Calculated properties

| Crystal | Space group | System | Method | Remark | Result |
|---|---|---|---|---|---|
| Ge9Pd25 (10-10) surface | P-3 | terminated by Pd over 2 Pd | DFT (r2SCAN) | - | work function φ 4.80 eV |
| Ca5S6Sr | C2/m | v_Ca center, Wyckoff site 4g, x = 0, y = 0.33, z = 0 | r2SCAN with HSE06 band edges | - | no. of unpaired electrons for defect charge +2 0.00; no. of unpaired electrons for defect charge -1 1; no. of unpaired electrons for defect charge -2 0.00 |
| β-RbMnCl3·2H2O (011) surface | - | terminated by Rb over Cl, from the bulk band edges | r2SCAN+U | - | E_vac − E_CBM 1.60 eV |
| zinc-blende CdTe | - | In_Cd-v_Te complex | hybrid DFT (HSE06) | - | μ_spin(q = +3) 0 μ_B; μ_spin(q = +1) 0 μ_B; μ_spin(q = -1) 0 μ_B |
| wurtzite ZnS | P63mc | S on Zn's site | hybrid DFT (HSE06) | - | ε(-/2-) − Ev 2.23 eV; Ec − ε(-/2-) 1.20 eV |
| As2O4Sr (60-1) surface | C2 | terminated by As (out of SrAsO) over O, AsO, O, SrAsO, O, AsO, O, SrO (out of SrAsO) and SrAsO, from the bulk band edges | hybrid DFT (HSE06) | - | E_vac − E_CBM 1.65 eV |
| Cl9Cs3Nb2 (10-10) surface | P63/mmc | terminated by half a layer of CsCl over 2 Cl, CsNb, Cl, 2 Cl, Cl, CsNb, 2 Cl and CsCl, from the bulk band edges | hybrid DFT (HSE06) | - | E_vac − E_CBM 3.22 eV |
| Ba3Hf2S7 | Cmmm | - | r2SCAN+rVV10 | - | calculated bandgap energy 0.92 eV |
| O4SnSr2 | Cmce | Gd_Sr center | hybrid DFT (HSE06) | further charges may be stable; 4f levels left out | ε(+/-) − Ev 4.55 eV; Ec − ε(+/-) 0.05 eV |
| diamond-cubic Ge | Fd-3m | Al_Ge-O_i complex | hybrid DFT (HSE06) | - | pairing energy for (Al_Ge–O_i)^- from Al_Ge^- + O_i^0 (positive = bound) 0.72 eV |
| ordered GaSb0.25As0.75 (110) surface | P-43m | terminated by Ga2As2 over Ga2SbAs, from the bulk band edges | hybrid DFT (HSE06) | - | valence band maximum below the vacuum level 5.06 eV |
| D022 NbPd3 | I4/mmm | neutral Nb vacancy, Nb-rich | DFT (r2SCAN) | - | unrelaxed E_form 2.64 eV; change in net magnetic moment 0.0 μ_B |
| Cs2O9P2U | Pmmn | H_i center, at the defect's most favorable μ limit | r2SCAN with HSE06 band edges | - | energy of defect formation with the Fermi level at the gap centre 0.06 eV |
| N12P6SZn4 | I-43m | v_N center | hybrid DFT (HSE06) | further charges may be stable | ε(3+/+) − Ev 0.30 eV; Ec − ε(3+/+) 5.52 eV; ε(+/-) − Ev 3.03 eV; Ec − ε(+/-) 2.80 eV; ε(-/2-) − Ev 5.53 eV; Ec − ε(-/2-) 0.30 eV |
| zinc-blende InP | F-43m | In on P's site | r2SCAN+rVV10 with HSE06 band edges | - | ε(2+/+) − Ev 0.27 eV; Ec − ε(2+/+) 1.14 eV; ε(+/0) − Ev 0.64 eV; Ec − ε(+/0) 0.78 eV; ε(0/-) − Ev 0.99 eV; Ec − ε(0/-) 0.43 eV |
| NaCl-type CdS | - | N_S center | r2SCAN with HSE06 band edges | - | emission bandwidth at 300 K for hole capture by a center of charge -1 0.31 eV |
| AlO4Ta | I41md | Ta_Al center | hybrid DFT (HSE06) | - | ε(2+/+) − Ev 3.33 eV; Ec − ε(2+/+) 0.95 eV; ε(+/0) − Ev 3.51 eV; Ec − ε(+/0) 0.76 eV; ε(0/-) − Ev 3.93 eV; Ec − ε(0/-) 0.35 eV |
| O4TaYb (11-1) surface | P2/c | terminated by O over 2 O | DFT (r2SCAN) | - | specific surface energy 0.99 J/m2 |
| Ba4Mn3O10 | Cmce | - | r2SCAN+U | - | E_above_hull 0.0 meV/atom; density 6.08 g/cm3 |
| Ca2TiO4 | Pnma | interstitial H | r2SCAN with HSE06 band edges | - | ε(+/-) − Ev 3.84 eV; Ec − ε(+/-) 1.99 eV |
| 3R-CuLaO2 | - | H_i center, at the defect's most favorable μ limit | r2SCAN with HSE06 band edges | further charges may be stable | energy of defect formation with the Fermi level at the gap centre 1.79 eV |
| 2H-MoS2 | - | v_S center | hybrid DFT (HSE06) | The perfect crystal gains by a distortion that a defect or a carrier set off in another calculation, so it is probably unstable at 0 K, and these numbers are for the undistorted form | zero-phonon line for hole capture in charge state -1 0.86 eV; lattice relaxation energy for hole capture by the -1 charge state 0.08 eV; Eem (radiative h⁺ capture, initial charge -1) 0.78 eV; emission bandwidth at 300 K for hole capture by a center of charge -1 0.15 eV |
| 8H-SiC | P63mc | (11-20) surface, ending in SiC over SiC | DFT (r2SCAN) | - | change in distance of the outermost Si atoms from the slab midplane on relaxation -0.24 Å; change in distance of the outermost C atoms from the slab midplane on relaxation -0.02 Å |
| Ruddlesden-Popper Al2La2O7Sr | - | Y_Sr center, at the defect's most favorable μ limit | r2SCAN with HSE06 band edges | further charges may be stable | energy of defect formation with the Fermi level at the gap centre -0.78 eV |